First-principles data

- ordered In0.8Al0.2N [I-4m2]: GFN1-xTB (tight binding) lowest optical phonon at the zone centre (negative if imaginary) 55.88 cm⁻¹
- ordered Cd0.25Hg0.75S [R3m], at 0.5 GPa: SevenNet-0 (machine-learned potential) lowest optical phonon at the zone centre (negative if imaginary) 14.80 cm⁻¹
- La2Ag2O5 [C2/m], at 2 GPa: PET-OMAD-S (machine-learned potential) lowest optical phonon at the zone centre (negative if imaginary) 64.48 cm⁻¹
- CdHe2SnF6 [Fm-3m]: r²SCAN lowest optical phonon at the zone centre (negative if imaginary) 11.74 cm⁻¹, mean electronic relative permittivity 2.033, long-wavelength refractive index (mean over directions) 1.426, birefringence (extraordinary less ordinary index) 0.000